DFT results

| Crystal | Case | Functional | Remark | Result |
|---|---|---|---|---|
| polar orthorhombic (Pca21) Hf0.5Zr0.5O2 with Ba on 3.12% of the cation sites and compensating vacancies on 1.56% of the O sites | (001) film at -3% biaxial strain, one quasi-random Zr16Hf15BaO63 cell, uniform polarization reversal through the tetragonal structure | HSE06 on r2SCAN+rVV10 geometries | not checked against measurements; the reversed state isn't stable | barrier to the t-phase 56.3 meV per formula unit |
| β-phase Si$_{3}$N$_{4}$ (10$\bar{1}$0) surface with areal densities of 4.5 NH$_{2}$/nm² and 4.5 NH/nm² | band of the rock of CH3 bonded to Si (mixed with the antisymmetric Si-C stretch of CH3 bonded to Si; motion of the slab's own bonds; the 3rd highest in wavenumber of 3 such; 2 modes per cell) at the reacting site after the step N-H* + SiMe3(NMe2) → N-SiMe3* + HNMe2, 1.3 nm² cell | r2SCAN+rVV10 | the product may have lower forms; less sure, as it couples to atoms that were held | contribution of the assigned motion to the band 46 % |
| an extra Y atom in amorphous W64B20N16 | relaxed from the largest voids, mean over sites | PBEsol on r2SCAN geometries | not checked against measurements; a learned potential made the glass | dissolution energy relative to bulk Y -0.58 eV |
| adsorbate-free Pt(111) | reaction MoF6 → MoF5* + F* (dissociative adsorption), 1.07 nm² cell | r2SCAN+rVV10 | a structure isn't fully relaxed; its electronic state is in doubt | ZPE shift of the initial-state adsorption energy (before reaction) -0.01 eV |